DFT results

TASK gives the (10-11) surface of Ca3N2 [P-3m1] (8.9 Å film) an ionization potential of 1.9 eV.
rev-vdW-DF2+U gives a S-on-O substitution (site 1 of 3) in MnO3Sc [P21/c] (site fraction 1/24) (remark: not the ground state) a total spin magnetic moment of the cell of 32 Bohr magnetons and a maximum local spin moment of 3.861 Bohr magnetons.
DFT-r2SCAN predicts that MgO6Zn5 [C2/m] (remark: doubtful) has a m_h* (harmonic average over directions) of 0.835 m₀.
DFT-PBEsol gives neutral Pt on the As site (site 3 of 3) in As4La2MnPt3 [P-4m2] (30-atom supercell, elemental reference states) (remark: not the ground state) an energy of formation of 1.2 eV.
vdW-DF-C09 gives the LiRbSe (100) surface [P4/nmm] (t_film = 6.8 Å) an electron affinity χ of 1.9 eV.
DFT-r2SCAN gives a neutral Ni vacancy (site 4 of 4) in NiTeO2 [P1] (32-atom cell) a total spin magnetic moment of the cell of 2 Bohr magnetons and a maximum local spin moment of 1.427 Bohr magnetons.
HSE03 gives the (100) surface of LuCuAs2 [P4/nmm] (5.7 Å film) a work function φ of 4.6 eV.
vdW-DF predicts that the AsCuGa2Se2 (010) surface [Cmc21] (t_film = 3.4 Å) has an electron affinity χ of 3.5 eV.
DFT-HSE06 predicts that Mg2Cd3SSe4 [Imm2] has a computed largest E_g near the Fermi energy of 2.327 eV and a computed ε(lowest unoccupied) − ε(highest occupied) of 2.327 eV.
HSE06+D3 gives a 2D sheet of InSbSe [Cm] (2L) a mean nearest-neighbour (NN) spacing of 2.694 Å, a geometric thickness (center to center of the outermost atoms) of 11.64 Å and a mean interlayer d-spacing of 7.408 Å.
DFT-HSE06 predicts that a neutral vacancy on the Yb sublattice in BPt2Yb [P6222] (36-atom supercell, elemental reference states) (remark: doubtful: it includes the strain energy of another functional's geometry) has an energy of formation of 4.0 eV.
DFT-HSE06 predicts that the (001) surface of MnP-type NiSi [Pnma] (5.5 Å film) has a work function φ of 4.3 eV. Measurements on NiSi (Pnma) find a work function of 4.82 eV.
DFT-HSE06 predicts that InAl2As3 [P1] has a computed largest E_g near the Fermi energy of 1.781 eV and a computed ε(lowest unoccupied) − ε(highest occupied) of 1.781 eV.
DFT-r2SCAN gives a neutral native Ag interstitial in AgAs4Ca2Pd3 [P-4m2] (40-atom simulation cell) a greatest distance moved by any host atom of 0.756 Å.
DFT-PBEsol gives the Mo4NbW2 (100) surface [I4mm] (t_film = 6.3 Å) (remark: doubtful: the cells may differ in a second way, such as a distortion that only some of them made, so their differences needn't come from the stated change) a work function φ of 4.1 eV.
DFT-HSE06 predicts that the (110) surface of CaSc2Pt3 [P4/mmm] (9.2 Å film) has a work function φ of 3.4 eV.